First-principles data

Formula & Space group & System & Theory & Remark & Result \\
\hline
amorphous In-Ga-Zn oxide (In:Ga:Zn = 4:1:1) & - & In atom (bonded to 5 O and 1 H; to 6 O without the defect; 2.03 Å from the defect) at an O vacancy holding two H (charge +2; as one H on metal and a hydroxyl; the missing O was bonded to 4 In; nearest metals In at 2.1 Å, In at 2.3 Å, In at 2.5 Å, In at 2.6 Å and Ga at 3.3 Å) & HSE06 on r2SCAN geometries & such values missed their lab check, which had only other elements; a learned potential made the glass & ¹¹⁵In quadrupolar coupling constant C_Q -192 MHz \\
β-Si3N4(0001) with 6.0 NH2 and 6.0 NH per nm² & - & etch step (*N)2(*NH)Si(CH3) + HF(g) + H2O(g) → (*N)2SiF(CH3)···*NH2 + H2O(g) (HF adding across the Si-N back bond (to *NH), with H2O as the proton's relay), 1.50 nm² cell & r2SCAN+rVV10 & - & theoretical band gap of the thin slab before the reaction step, including surface states 3.74 eV; theoretical electronic band gap of the thin slab model at the end of the step, including surface states, with any evolved gas removed 3.74 eV \\
MgO & - & N–H complex (N_O–H_i), charge -1, spin 1/2, about Cs symmetry, nucleus: H with 4 Mg at 1.85 to 1.88 Å and 4 O at 1.91 to 1.98 Å, part of the defect and with the most spin & DD-PBE0 on HSE06 geometries & this charge is never the stable one & ¹H isotropic hyperfine coupling constant 1245 MHz; ¹H anisotropic hyperfine constant b (A∥ = a + 2b) 1.75 MHz; local spin population from Voronoi analysis 0.521 electrons \\
In-Ga-Zn oxide (amorphous, 5:1:3 metal atomic ratio) & - & In atom (bonded to 5 O; 3.94 Å from the defect) at an O vacancy holding one H (charge -1; as H on metal; the missing O was bonded to 4 In; nearest metals In at 1.8 Å, In at 1.9 Å, In at 2.1 Å, In at 2.8 Å and Ga at 3.7 Å) & LAK on r2SCAN geometries & such values missed their lab check, which had only other elements; a learned potential made the glass; it may ionize in a larger cell; metals trap two of the electrons, and in HSE06 such forms are almost never as stable as charge +1 & ¹¹⁵In quadrupolar coupling constant C_Q -312 MHz \\
Nb4N3 & I4/mmm & V migration by the interstitial mechanism & PBEsol on r2SCAN geometries & not checked against measurements & activation energy for migration in three dimensions 2.81 eV; solution energy at the highest saddle point, relative to bulk V 7.82 eV \\
wet chemical oxidation of the Ge-Si bond in SiGe (cluster model Ge(SiH3)(OH)2-SiH3) by aqueous H2O2 & - & non-concerted oxidation, 1 mol dm⁻³ etchant, no further explicit water molecules & PBE0-D3(BJ)/SMD//B3LYP-D4 & this method missed its lab check & free energy of the third intermediate referenced to infinitely separated reactants (bond cleaved, no new group in its place) at 25 °C 47.4 kJ mol⁻¹; Gibbs energy of the fourth transition state relative to the separated reactants (Ge-O forms, O-O breaks and H transfer, 25 °C) 88.0 kJ/mol; Gibbs free energy change from the separated reactants to the product complex at 25 °C -429.1 kJ mol⁻¹ \\
PtSSe on SnS2 with the S plane at the interface (S-Pt-Se upward), AbC CbA stacking & - & stacking listed bottom to top, anions in uppercase, layers strained to a common in-plane lattice constant & optB86b-vdW & not checked against measurements; sensitive to the choice of valence shells & ΔE vs. AbC AcB stacking 84.47 meV per unit cell; vertical separation between the closest atomic planes of neighboring layers 3.583 Å \\
clean (2×2) adatom-reconstructed Si(111) surface, with rest atoms, after uptake of 10.4 H atoms/nm² & - & A = 1.53 nm² per surface cell & r2SCAN+rVV10 & a rebuilt layer, which a real surface needn't reach; this method missed its lab check on level shifts & valence-band maximum (VBM) of the upper half-slab on the absolute vacuum scale -4.91 eV; conduction band edge of the slab's upper half on the absolute (vacuum) scale -3.63 eV \\
reaction AlH(CH3)2* → AlH(CH3)* + CH3* on the Al/Sc termination of Al3Sc(111) precovered by Cp at 3.0 per nm² & - & lateral cell area: 2.03 nm² & rev-vdW-DF2 & this method missed its lab check on clean surfaces' barriers; the surface itself rearranges; may include a further rebuilding of the surface; the clean surface's cell may differ in width & transition-state energy relative to that on the clean surface, both referenced to the gas phase 0.58 eV \\
amorphous In-Ga-Zn oxide (In:Ga:Zn = 1:1:4) & - & O atom (bonded to 1 In, 1 Ga and 1 Zn; to 1 In, 1 Ga and 2 Zn without the defect; 2.29 Å from the defect) at an O vacancy holding one H (charge -1; as H on metal; the missing O was bonded to 2 Ga and 2 Zn; nearest metals Zn at 1.3 Å, Ga at 1.9 Å, Ga at 2.4 Å, Zn at 2.5 Å and Zn at 2.9 Å) & HSE06 on r2SCAN geometries & such values missed their lab check; a learned potential made the glass; metals trap two of the electrons, and in HSE06 such forms are almost never as stable as charge +1 & C_Q (e²qQ/h) of ¹⁷O 4.27 MHz \\
the reaction Si3H8* → SiH3SiHSiH3* + H* on Si-terminated NbSi2(10-12) precovered with 6.5 Br per nm² & - & 1.53 nm² cell & RPBE//rev-vdW-DF2 & the surface itself rearranges; an adsorbed state may be short-lived; the layer rearranges into a higher form than its reference, and a lower one may exist; the barrier may be far too high, as the top wasn't joined to the reactant; getting through the layer probably has a higher barrier; no saddle, as the path falls straight to the products; the reactant is unbound in this method, so this means little & energy of the highest point on the proposed path relative to the adsorbed reactant 1.97 eV \\
interstitial O near the Al2SiO5/GaN(0001) interface & - & 0.0 Å into the amorphous Al2SiO5 from interface 2, the N face, (000-1), of GaN against Al2SiO5, bonded to 1 Al + 3 Ga at charge +2, bonded to 1 Ga + 2 Si at charge -2 & HISS & one site in one model; includes a wider rearrangement of the stack; the defect moves or rebonds away from this site; its depth differs with its charge; the same calculation in HSE06 missed its lab check & effective correlation energy U for defect charge q = +1 -2.42 eV \\
pre-reactive complex for gas-phase ligand exchange between InF3 and BCl3 to form InClF2 and BCl2F & - & singlet spin state & PBE0-D3(BJ)//ωB97X-D3(BJ) & not checked against measurements & relative enthalpy ΔH at 298 K (isolated reactants taken as zero) -36.7 kJ mol⁻¹ \\
ordered AlSb0.75As0.25 & P-43m, cubic & Al-site P (P_Al), alloy with ordered site occupancies & DD-RSH-CAM & spin-orbit coupling matters here, and is left out & (+2/+1) thermodynamic transition level above the valence band edge 0.31 eV; (+2/+1) thermodynamic transition level below the conduction band edge 1.16 eV; (+1/0) thermodynamic transition level above the valence band edge 0.66 eV; (+1/0) thermodynamic transition level below the conduction band edge 0.81 eV \\
an intermediate of the gas-phase ligand exchange NbH2Cl3 + BH3 → NbH3Cl2 + BH2Cl & - & singlet, with both the old and the new bonds & PBE0-D3(BJ)//ωB97X-D3(BJ) & not checked against measurements & relative enthalpy ΔH at 298 K (isolated reactants taken as zero) -110.8 kJ mol⁻¹ \\
interstitial O near the interface of SiO2 on Si(001) (model 3) & - & 6.7 Å into the Si from interface 2, bonded to 2 Si at charge 0 & HSE06 hybrid DFT & one site in one model & spin-only total magnetic moment of the supercell, charge state 0 0.00 Bohr magnetons; nearest-neighbor distance of the O atom, to Si, charge state 0 1.607 Å; atomic charge of O in the intrinsic atomic orbital basis, charge state 0 -0.92 e \\
Ru(acac)3 adsorbed on Ru(10-15) precovered with 4.1 CH3 per nm² & - & 1.69 nm² cell, acac: acetylacetonate & rev-vdW-DF2 & this method missed its lab check on clean surfaces & surface binding energy of the adsorbate, E_b (negative if bound) -3.19 eV; ΔΔE_ads vs. clean surface (positive = weaker binding) 2.41 eV \\
H3PO4-mediated Si–O bond scission in the SiO2 model cluster Si(OSiH3)2(OCH3)-OSiH3 in water & - & associative attack at 1 molar etchant, with 3 more water molecules included explicitly & ωB97M-V/C-PCM//B3LYP-D4 & this method missed its lab check; the change with temperature is unreliable; a lower path may exist & per-bond log10 TST rate (rate in s⁻¹) for 1 M etchant at T = 80 °C -0.2; per-bond log10 TST rate (rate in s⁻¹) for 1 M etchant at T = 160 °C 0.2 \\
aqueous cleavage of the Si-Sb bond of Si(OH)3-SbH2 (a cluster model of antimony-doped silicon) by F⁻ & - & associative attack at 1 molar etchant, with 3 more water molecules included explicitly & r2SCAN-D4/SMD//B3LYP-D4 & this method missed its lab check; no saddle was found, so a constrained structure stands in for it & Gibbs free energy change ΔG on going from the separated reactants to the second TS (Si–Sb scission) at 25 °C 15.3 kJ mol⁻¹ \\
intermediate of the gas-phase ligand exchange Ni(acac)2 + SiCl4 → Ni(acac)Cl + SiCl3OC(CH3)(CHC(CH3)(O)) & - & triplet, with both the old and the new bonds; acac: acetylacetonate & PBE0-D3(BJ)//ωB97X-D3(BJ) & not checked against measurements; a ground state's spin is unsure & relative enthalpy ΔH at 298 K (isolated reactants taken as zero) -27.6 kJ mol⁻¹ \\
diffusion of the substitutional Sn–Al-vacancy pair along the Σ3 (112)[1-10] STGB of CsCl-type IrAl & - & - & DFT (PBEsol) & not checked against measurements & E_seg relative to the same defect in bulk IrAl (negative = bound) -0.92 eV \\
the transition state of the gas-phase addition MoO2Cl2 + SiH3N(CH3)2 → MoO(N(CH3)2)(SiH3O)Cl2 & - & singlet path & ωB97X-D3(BJ) & - & d(Si–N) of the breaking bond 2.00 Å; Mayer bond order of the breaking Si–N bond 0.57; incipient Mo–N bond distance 2.15 Å; Mayer bond order of the forming Mo-N bond 0.63; incipient Si–O bond distance 1.83 Å; Mayer bond order of the forming Si-O bond 0.66 \\
Si–O bond cleavage in the borosilicate glass cluster model Si(OH)3–OB(OH)3⁻ by aqueous H2F3⁻ & - & associative attack at 1 molar etchant, with 3 more water molecules included explicitly & ωB97M-V/C-PCM//B3LYP-D4 & this method missed its lab check; continuum solvation is poor at so high a charge & G_rel of the reactant complex (RC) at 25 °C, with the infinitely separated reactants set to zero -4.4 kJ mol⁻¹; G_rel of the 1st TS (forming Si–F bond, 25 °C, zero at separated reactants) 41.3 kJ mol⁻¹; Gibbs energy change from the separated reactants to the first intermediate (adduct) at 25 °C 34.8 kJ mol⁻¹; TS2 free energy referenced to the free reactants (H-transfer step, T = 25 °C) 36.6 kJ mol⁻¹; Gibbs free energy of the second intermediate (adduct) relative to the separated reactants at 25 °C 13.9 kJ mol⁻¹; ΔG(TS3, Si–O cleavage) vs. separated reactants at 25 °C 16.0 kJ mol⁻¹ \\
α-quartz SiO2(10-10) with 7.6 vicinal silanols per nm² & - & band of the O-H stretch of hydrogen-bonded OH bonded to Si (the lower in wavenumber of 2 such; one mode per cell) at the reacting site after the step O-H* + HfCl4 → O-HfCl3* + HCl, A_cell = 1.3 nm² & rev-vdW-DF2 & such values missed their lab check in r2SCAN+rVV10; the product may have lower forms & harmonic vibrational frequency 3327 1/cm \\